Simulation summary

| formula | case | method | remark | adsorption energy relative to that on the clean surface (positive = destabilized) [eV] |
|---|---|---|---|---|
| CHOH on Ir(211) in the presence of preadsorbed acac (1.6 ligands/nm²) | 1.82 nm² cell, acac: acetylacetonate | optB88-vdW//rev-vdW-DF2 | the same calculation in rev-vdW-DF2 missed its lab check on clean surfaces; the layer has a lower arrangement that the search missed; the search may have missed a lower arrangement of the layer; the clean surface's cell may differ in width | -0.01 |
| cyclo-CH2CHCHCHCHCH–Ru adsorbed on Ru(10-15) with 11.8 O per nm² preadsorbed | surface cell area 1.35 nm² | r2SCAN+rVV10//rev-vdW-DF2 | the same calculation in rev-vdW-DF2 missed its lab check on clean surfaces; the layer rearranges into a higher form than its reference, and a lower one may exist; an adsorbate's ring lies on the surface, and has nearly left its metal; the search may have missed a lower arrangement of the layer; it binds differently on the clean surface | 1.63 |